At the LDA level, the B$_{\mathrm{Al}}$ defect in NiAs-type AlAs (1/18 substitution) (remark: doubtful: it includes the strain energy of another functional's geometry) shows a substitutional energy of 2.7 eV.
At the PBEsol level, the neutral H$_{\mathrm{i}}$ defect in Pu$_2$O$_3$ (space group P-3m1) (O-rich case, periodic cell with 30 atoms) shows an E$_f$ of 0.0 eV.
At the HSE12s level, CoAl$_2$TeO$_8$(100) (space group Cmmm) (slab thickness = 9.2 Å) (remark: doubtful) shows an ionisation energy of 7.2 eV.
At the r2SCAN level, vanadium incorporated on the Si sublattice in K2NiF4-type Ca$_2$SiO$_4$ (1/9 substitution) shows a M$_{tot}$ per cell of 1 Bohr magnetons and a maximum atom-resolved spin moment of 0.827 Bohr magnetons.
At the HSE06 level, Cu$_4$Zn$_3$Al$_2$(10-10) (space group P-3m1) (slab thickness = 14.3 Å) shows a calculated band gap of 0.0 eV.
According to r2SCAN, MnP-type FeAs(001) (space group Pnma) (slab thickness = 11.8 Å) (remark: not the ground state) has a mean density of states in a window of roughly ±0.2 eV centred on E$_F$ of 0.586 states/eV per atom, a spin polarization near the Fermi level of -29.11 % and a maximum atom-resolved spin moment of 2.458 Bohr magnetons.
According to r2SCAN, NiPt$_7$Al$_4$ (space group Pm) has an average volume per atom of 14 A^3/atom.
At the r2SCAN-L level, BaAu$_2$SiSe$_4$ (space group I222) (remark: doubtful: it includes the strain energy of another functional's geometry) shows an E$_f$ of -0.8 eV atom⁻¹.